Compound, Space group, Method, Result
CoHo₆Te₂, P6̄2m, r2SCAN+rVV10, μ_Co (excl. 4f moments) 0.97 μB
A-site-ordered perovskite Mn₄Cu₃PrO₁₂, -, r2SCAN+U, μ_Cu (excl. 4f moments) -0.68 μB; μ_Mn (excl. 4f moments) 2.90 μB; μ_O (excl. 4f moments) -0.10 μB
Al₃Co₁₄Pr₂, R3̄m, r2SCAN, μ_Pr (excl. 4f moments) -0.19 μB; μ_Al (excl. 4f moments) -0.08 μB
Ga₂Co₁₅Nd₂, R3̄m, r2SCAN, μ_Nd (excl. 4f moments) -0.22 μB; μ_Ga (excl. 4f moments) -0.04 μB
PaTm₂Tl₂S₆, C2/m, r2SCAN+rVV10, μ_Pa (excl. 4f moments) 0.90 μB
PaPm₂Rb₂Se₆, C2/m, r2SCAN+rVV10, μ_Pa (excl. 4f moments) 0.96 μB
HoFe2Ge2, I4/mmm, r2SCAN, μ_Fe (excl. 4f moments) 2.76 μB; μ_Ge (excl. 4f moments) -0.05 μB
MnPrSi, P4/nmm, r2SCAN, μ_Pr (excl. 4f moments) 0.22 μB